Simulation summary

Calculations on the band of the symmetric C-H stretch of CH2 bonded to C and N (the lower in wavenumber of 2 such; one mode per cell) at the reacting site before the step (O)2Hf(NEtMe)2* + H2O → (O)2Hf(NEtMe)(OH)* + HNEtMe (earlier: Hf(NEtMe)4 binds at O-H and loses NEtMe as HNEtMe, then the grafted group loses NEtMe as HNEtMe to another O-H) on amorphous SiO2 with 4.1 OH per nm² (1.5 nm² cell) with PBEsol (remark: one small patch, and a learned potential made the glass) yield an average length of the stretching bonds of 1.114 Å.